Simulation summary

formula & system & functional & remark & lg(r$_{net}$ / s⁻¹) per site, competing pathways excluded, T = 150 °C & lg(r$_{net}$ / s⁻¹) per site, competing pathways excluded, T = 250 °C & lg(r$_{net}$ / s⁻¹) per site, competing pathways excluded, T = 350 °C \\
\hline
(101)-oriented α-cristobalite SiO$_2$ with single ≡Si–OH groups at a surface concentration of 4.9 nm⁻² & reaction O-H* + Ru(EtCp)2 → O-Ru(EtCp)* + EtCpH (Ru(EtCp)2 = bis(ethylcyclopentadienyl)ruthenium) at a full inhibitor layer of (dimethylamino)trimethylsilane (bound by SiMe3(NMe2) + H* → SiC3H9* + C2H7N; 2.5 per nm²), less one molecule per cell,, 1.63 nm² slab cell, gas phase at 10 Pa & transition-state theory on optB88-vdW//r2SCAN+rVV10 & not checked against measurements; from a constrained structure, not a true saddle; the separated products may be too high; with estimated vibrations & -18.6 & -15.6 & -13.6 \\